Simulation summary

Within r2SCAN on r2SCAN+rVV10 geometries, a C atom (in C4H12NSi; bonded to 3 H and Si) of reacted SiMe2(NMe2)2 (split into C4H12NSi (on Ta), C2H5N (on Ta) and H (on Ta)) on bare Ta(110) (coverage 0.81 per nm²) (remark: other products may be lower) is found to have a C Bader charge (ground state) of -0.73 e, a Bader charge of C with the core hole (hole charge included) of -1.39 e and an extra electrons in the adsorbate's Bader volumes with the core hole relative to the ground state (overestimate of charge transfer) of 0.65.
A C atom (in CO; bonded to O, and to 3 W of the surface) of the adsorbed product of the step Ni(CO)4 → Ni(CO)3* + CO* on bare W(110) slab (areal coverage of 0.88 per square nanometer) was studied in r2SCAN on r2SCAN+rVV10 geometries (remark: the product may have lower forms), where its C Bader charge (ground state) equals 0.11 e, its Bader charge of C with the core hole (hole charge included) equals -0.52 e and its extra electrons in the adsorbate's Bader volumes with the core hole relative to the ground state (overestimate of charge transfer) equals 1.10.
Within r²SCAN, the Hg(Si) defect in 4H-carborundum (4H polytype, charge -2, on the Si site with 4 C at 1.89 to 1.90 Å, atom: C with 3 Si at 1.80 to 1.81 Å and 1 Hg at 2.18 Å, 2.2 Å from the defect) is found to have a net Bader charge on C in the ground state of -2.47 e and a defect-induced change in the Bader charge on carbon of 0.26 e.
A C atom (bonded to O and 2 C; one of 2 alike) of intact adsorbed 2,2,6,6-tetramethyl-3,5-heptanedione (enol) on hydroxylated monoclinic HfO2(-111), with 2.3 terminal OH and 2.3 bridging OH per nm² (coverage 0.57 per nm²) was studied in r2SCAN on r2SCAN+rVV10 geometries (remark: at best metastable, as a reacted form is lower), where its C Bader charge (ground state) equals 0.49 e and its CLS_max − CLS_min for C 1s over like atoms (initial state) equals 0.06 eV.